Within time-dependent r2SCAN, monoclinic MnSc₄Se₇ in Cm, #8 is found to have a main peak position of the TDDFT energy-loss function of 18.9 eV.

orthorhombic FeSiB in Cmcm, #63 was studied in time-dependent r2SCAN, where its main peak position of the TDDFT energy-loss function equals 21.8 eV.